Calculations on Ba₄BiI₅ (space group Immm, No. 71) with r2SCAN yield a formation energy of -2.00 eV per atom. Calculations on the (100) face of HfTi₂O (space group Cmmm, No. 65) (film 6.9 angstroms in thickness) with PBEsol yield a work function of 3.98 eV. Calculations on ZrMo3C2N2 (space group C2/m) with HSE06 yield a density of states within about 0.4 eV of the Fermi level of 0.177 states/eV per atom. Calculations on the (001) face of Ir₂NiO₆ (space group P4₂/mnm, No. 136) (film 13.9 angstroms in thickness) with r2SCAN yield a density of states within about 0.2 eV of the Fermi level of 0.265 states/eV per atom, a spin polarisation near the Fermi level of 12.79 % and a largest spin moment on one atom of 1.556 μB. With HSE06, we obtain for the (100) face of Ti₄Fe (space group I4/m, No. 87) (film 14.1 angstroms in thickness) a calculated band gap of 0.00 eV. With PET-OMat-S+D3(BJ) (machine-learned potential), we obtain for ordered Hf₀.₅Zr₀.₅PdGe (space group Pmn2₁, No. 31) a shear modulus (Hill average) of 78.25 GPa, a Young's modulus (Hill average) of 202.2 GPa, a highest zone-centre vibration of the computed cell of 257.0 cm⁻¹, an energy of mixing from ZrPdGe and HfPdGe in the Pnma structure of -0.441 meV/atom, a Poisson's ratio (Hill average) of 0.292 and a longitudinal speed of sound in a polycrystal of 5.051 km/s. With PBEsol, we obtain for a (100) film of HfZrTa2Si2 (about 8 Å thick) a work function of 4.20 eV. Calculations on ordered Sr₃As₀.₅P₀.₅Sb (space group Pmm2, No. 25) with PBEsol yield a volume of 33.9 Å³ per atom. With BLYP, we obtain for Sc3NiGa2Al3 (space group P31m) a density of states within about 0.4 eV of the Fermi level of 0.339 states/eV per atom. With rVV10, we obtain for the (110) face of Mn₂FeGa (space group Fm3̄m, No. 225) (film 8.2 angstroms in thickness) a density of states within about 0.2 eV of the Fermi level of 1.446 states/eV per atom, a spin polarisation near the Fermi level of 19.26 % and a largest spin moment on one atom of 2.977 μB. Calculations on the (110) surface of Fe3Ni8 (space group C2/m) (9.5 Å film) with r2SCAN yield a density of states within about 0.2 eV of the Fermi level of 0.818 states/eV per atom, a spin polarisation near the Fermi level of -68.37 % and a largest spin moment on one atom of 3.221 μB. With PBEsol, we obtain for the point defect V_Si⁰ (site 9 of 9) in ordered Ge₀.₅Si₄.₅C (space group Pmm2, No. 25) (relative to the pure elements, supercell of 48 atoms) a formation energy of 0.90 eV. Calculations on the (001) face of Pt₂Au₃Ag₂ (space group C2/m, No. 12) (film 17.0 angstroms in thickness) with PBEsol yield a density of states within about 0.2 eV of the Fermi level of 0.475 states/eV per atom. Calculations on the (110) face of Ca₈RhAg₂ (space group C2/m, No. 12) (film 10.0 angstroms in thickness) with PBEsol yield a calculated band gap of 0.00 eV. With PBEsol, we obtain for PdRh4Pt3Ag4 (space group Cm) a bulk modulus of 210 GPa. Calculations on EuMg₂Ge₂ (space group Fmmm, No. 69) with r2SCAN yield a density of states within about 0.4 eV of the Fermi level of 0.870 states/eV per atom, a spin polarisation near the Fermi level of 74.69 % and a largest spin moment on one atom of 6.529 μB. Calculations on a film, in (101̄0) orientation, of MgCd₂S₃ (slab thickness ca. 10 Å, Miller indices {211} in the underlying cubic lattice, Hg substitution at the outermost Cd positions) with mTASK yield an ionization energy of 5.43 eV. With HISS+SOC, we obtain for the (101̄0) face of Pb₅CdS₆ (space group P3̄m1, No. 164) (film 7.1 angstroms in thickness) an ionization energy of 5.72 eV. Calculations on Hf4Ti4C5 (space group R3m) with r2SCAN+SOC (remark: doubtful: the average over energy may be far from the value at the Fermi level itself, and can even change the other way) yield a density of states within about 0.4 eV of the Fermi level of 0.436 states/eV per atom. Calculations on the point defect V_P⁰ in Sc₇P₃ (space group P6₃mc, No. 186) (40 atoms per supercell) with HSE06 yield a density of states within about 0.4 eV of the Fermi level of 0.652 states/eV per atom. Calculations on the (010) face of LaNbO₄ (lanthanum niobate) (space group Cmc2₁, No. 36) (film 14.6 angstroms in thickness) with MACE-MPA-0 (machine-learned potential) yield a surface energy of 0.70 J/m². Calculations on a film, in (101̄0) orientation, of Y₂RhGa₃ (~14 Å thick, indexed on the ordered crystal's axes, outermost Ga replaced by Al) with PBEsol yield a mean distance to the nearest neighbour of 2.750 Å, a height between the outermost atoms of 12.67 Å and a distance from a replaced site to the nearest atom of the rest of the film of 2.682 Å. Calculations on Sc₃RhGa₃Si₂ (space group P6̄2m, No. 189) with PET-OMat-S (machine-learned potential) yield a lowest optical phonon at the zone centre (negative if imaginary) of 129.1 cm⁻¹. Calculations on the (010) surface of Pt6Cu5Al (space group Cmmm) (5.9 Å film) with r2SCAN yield a work function of 5.13 eV. With r2SCAN+rVV10, we obtain for CoNiCu₃ (space group I4mm, No. 107) a magnetic moment of 0.49 μB per atom. Calculations on the point defect Se_O (site 2 of 3) in BaSrPtO₃ (space group C2/m, No. 12) (substituted fraction x = 1/18) with BEEF-vdW (remark: doubtful: it includes the strain energy of another functional's geometry) yield a substitution energy of 2.61 eV. With r2SCAN+SOC, we obtain for the point defect F_B in HfCo₂B₂ (space group I4/mmm, No. 139) (substituted fraction x = 1/10) a density of states within about 0.4 eV of the Fermi level of 0.532 states/eV per atom. With r2SCAN, we obtain for the point defect Fe_Pd (site 3 of 5) in TaPd₁₄Cu (space group P4/mmm, No. 123) (substituted fraction x = 1/28) a spin polarisation near the Fermi level of -7.91 %, a net spin moment of the cell of 5.069 μB and a largest spin moment on one atom of 3.638 μB. With HSE06, we obtain for the (100) surface of BaGa2Ge2 (space group Cmcm) (8.8 Å film) a calculated band gap of 0.00 eV. With PBEsol, we obtain for LaPd₄Al₃ (space group C2/m, No. 12) a reflectance at 589 nm of 62.68 %, a refractive index at 589 nm of 1.309, an extinction coefficient at 589 nm of 2.950, a refractive index at 193 nm of 1.464 and an extinction coefficient at 193 nm of 1.657. Calculations on the point defect Hf_Zr in MgZr₃N (space group Pm3̄m, No. 221) (substituted fraction x = 1/24) with PET-OMat-S (machine-learned potential) yield a substitution energy of 0.11 eV. Calculations on Fe5GaAl4 (space group P4/mmm) with PBEsol yield a density of states within about 0.2 eV of the Fermi level of 1.067 states/eV per atom, a spin polarisation near the Fermi level of -72.27 % and a largest spin moment on one atom of 0.806 μB.